First-principles data

Q: What does PBE0-D3(BJ)//ωB97X-D3(BJ) give for the gas-phase dissociation TaO(OMe)2 → Ta(OMe)2 + O (remark: not checked against measurements; a ground state's spin is unsure)?
A: The BDE at 0 K is 7.74 eV.

Task: estimate the CCSD(T)//ωB97X-D3(BJ) result for the gas-phase dissociation BiI → Bi + I (remark: not checked against measurements).
Answer: BDE at 0 K 1.93 eV

Q: What does B2GP-PLYP-D3(BJ)//ωB97X-D3(BJ) give for the gas-phase dissociation AlH2(nBu) → AlH2 + nBu (remark: not checked against measurements)?
A: The BDE at 0 K is 3.25 eV.

Task: estimate the B2GP-PLYP-D3(BJ)//ωB97X-D3(BJ) result for the gas-phase dissociation AlMe(NH2)2 → AlMe(NH2) + NH2 (remark: not checked against measurements).
Answer: BDE at 0 K 4.57 eV

Q: What does B2GP-PLYP-D3(BJ)//ωB97X-D3(BJ) give for the gas-phase dissociation SF2Br → SF2 + Br (remark: not checked against measurements)?
A: The BDE at 0 K is 0.54 eV.

Q: What does PBE0-D3(BJ)//ωB97X-D3(BJ) give for the gas-phase dissociation InEt(hmds) → In(hmds) + C2H5 (hmds: bis(trimethylsilyl)amido) (remark: not checked against measurements)?
A: The BDE at 0 K is 0.53 eV.

Q: What does ωB97M-V//ωB97X-D3(BJ) give for the gas-phase dissociation RuCpMe(CO)2 → RuCpMe(CO) + CO (remark: not checked against measurements; far from the other functionals)?
A: The BDE at 0 K is 1.96 eV.

Q: What does r²SCAN-D4//ωB97X-D3(BJ) give for the gas-phase dissociation Ni(MeCp)2 → Ni(MeCp) + MeCp (remark: not checked against measurements)?
A: The BDE at 0 K is 3.80 eV.

Task: estimate the B2GP-PLYP-D3(BJ)//ωB97X-D3(BJ) result for gas-phase ReO(OH) fragmentation yielding ReO and OH (remark: not checked against measurements; a ground state's spin is unsure; lacks the spin-orbit correction).
Answer: BDE at 0 K 5.10 eV

Q: What does PBE0-D3(BJ)//ωB97X-D3(BJ) give for the removal of one fluorine atom from an isolated SbFCl molecule to leave SbCl (remark: not checked against measurements)?
A: The BDE at 0 K is 4.25 eV.

Task: estimate the r²SCAN-D4//ωB97X-D3(BJ) result for the gas-phase dissociation SnF4(NCMe) → SnF3(NCMe) + F (NCMe: acetonitrile) (remark: not checked against measurements).
Answer: BDE at 0 K 4.71 eV

Q: What does r²SCAN-D4//ωB97X-D3(BJ) give for the gas-phase dissociation SnMeI2 → SnMeI + I (remark: not checked against measurements)?
A: The BDE at 0 K is 1.61 eV.

Task: estimate the PBE0-D3(BJ)//ωB97X-D3(BJ) result for gas-phase W(CO)$_4$(NH$_3$) fragmentation yielding W(CO)$_3$(NH$_3$) and CO (remark: not checked against measurements).
Answer: BDE at 0 K 1.96 eV

Q: What does PBE0-D3(BJ)//ωB97X-D3(BJ) give for the removal of one bromine atom from an isolated CFBr molecule to leave CF (remark: not checked against measurements)?
A: The BDE at 0 K is 2.76 eV.

Task: estimate the PBE0-D3(BJ)//ωB97X-D3(BJ) result for the removal of one bromine atom from an isolated BBr$_2$I molecule to leave BBrI (remark: not checked against measurements).
Answer: BDE at 0 K 4.16 eV

Task: estimate the CCSD(T)//ωB97X-D3(BJ) result for the gas-phase dissociation Te(SH) → Te + SH (remark: not checked against measurements).
Answer: BDE at 0 K 2.19 eV